Within PBEsol, the (110) surface of TiO2-II (Pbcn) (7.0 Å film) is found to have a CBM depth below vacuum of 4.6 eV. As measured, TiO2 (phase not stated) has an electron affinity of 4.8 eV (single crystal, (110) face, derived from measured work function minus bulk Fermi level depth, UPS and conductivity).

Within PBEsol, the (010) facet of BaCuBiSe3 (barium copper bismuth selenide) (P2_1/m) (8.3 Å thick film) is found to have a CBM depth below vacuum of 3.4 eV.

Within WC, the (10-10) facet of Rb2AgCoCl6 (rubidium silver cobalt chloride) (P-3m1) (17.8 Å thick film) is found to have a CBM depth below vacuum of 3.8 eV.

the ordered Sn0.5Si0.5O2 (010) surface (Cmmm) (9.7 Å thick film) was studied in HSE06@PBE, where its CBM depth below vacuum equals 5.1 eV.

Within HSE06, the Cu2GeO3 (010) surface (Cc) (5.3 Å thick film) is found to have a CBM depth below vacuum of 4.2 eV.

A free-standing 2D crystal of ordered SnS1.5Se0.5 (C2/m) (number of layers: 2) was studied in r2SCAN+D3(BJ), where its CBM depth below vacuum equals 5.2 eV.

Within rev-vdW-DF2, the (110) surface of KNa2Sb (Fm-3m) (8.2 Å film) is found to have a CBM depth below vacuum of 3.3 eV. Measurements on KNa2Sb (cubic, Fm-3m) find an electron affinity of 1 eV (p-type).

Within PBEsol, the ordered CdS0.5Se0.5 (100) surface (Pmmn) (7.8 Å thick film) is found to have a CBM depth below vacuum of 5.0 eV.

A sheet of HgPtCl6 (C2/m) (2 layers) was studied in rVV10, where its CBM depth below vacuum equals 5.8 eV.

Within PBEsol, the ordered CdS0.8Te0.2 (100) surface (I-4m2) (6.3 Å thick film) is found to have a CBM depth below vacuum of 4.1 eV.

The (010) facet of K2ZrF6 (potassium zirconium fluoride) (C2/c) (11.4 Å thick film) was studied in HISS, where its CBM depth below vacuum equals 0.6 eV.

the BeZnGe2As4 (100) surface (I-4) (11.0 Å thick film) was studied in SOGGA, where its CBM depth below vacuum equals 4.3 eV.

Within HSE06, a free-standing 2D crystal of Pb2CdO2Cl2 (C2/m) (number of layers: 2) is found to have a CBM depth below vacuum of 2.8 eV.

Within HSE06+D3, a free-standing 2D crystal of MgMn2O8 (magnesium manganese oxide) (P-3m1) (number of layers: 2) is found to have a CBM depth below vacuum of 6.3 eV.

Within TM, the Cu2ZnSiSSe3 (010) surface (Cm) (15.4 Å thick film) is found to have a CBM depth below vacuum of 4.1 eV.

Within optPBE-vdW, a sheet of VNICl3 is found to have a CBM depth below vacuum of 5.6 eV.

Within r2SCAN-L, a free-standing 2D crystal of PbZnSe2 (lead zinc selenide) (P6_3mc) (layer count 1) (remark: doubtful) is found to have a CBM depth below vacuum of 2.3 eV.

Within TM, the (11-20) surface of InGa3N2As2 (P3m1) (7.2 Å film) is found to have a CBM depth below vacuum of 4.3 eV.

Bi_Ge in a sheet of Ge2AlTaO6 (substitution level 1/6) was studied in rSCAN (remark: doubtful), where its CBM depth below vacuum equals 3.0 eV.

Within PBEsol, the (100) facet of KPdH (potassium palladium hydride) (Cmcm) (8.2 Å thick film) is found to have a CBM depth below vacuum of 2.7 eV.

Within rVV10, a free-standing 2D crystal of SbS2 (C2/m) (number of layers: 4) is found to have a CBM depth below vacuum of 4.0 eV.

Within rSCAN, the (10-10) facet of PbCdSe2 (lead cadmium selenide) (P6_3mc) (3.7 Å thick film) is found to have a CBM depth below vacuum of 3.8 eV.

The (010) facet of ZrTiTe3 (zirconium titanium telluride) (P2_1/m) (7.6 Å thick film) was studied in LDA, where its CBM depth below vacuum equals 4.7 eV.

the In3Ga2P4Sb (010) surface (Cm) (8.2 Å thick film) was studied in PBEsol, where its CBM depth below vacuum equals 4.0 eV.